{"formula": "triclinic Sr7AgRu8F48", "sg": "P-1, #2", "xc": "DFT-r2SCAN", "remark": "the magnetic order is undecided", "largest atomic moment [μB]": 1.27, "magnetisation [T]": 0.24, "lead of parallel spins over the best other order [meV per magnetic atom]": 1}
{"formula": "cubic Ti6AuSb(2 1 0) surface", "sg": "Pm-3, #200", "xc": "DFT-r2SCAN", "work function [eV]": 3.81}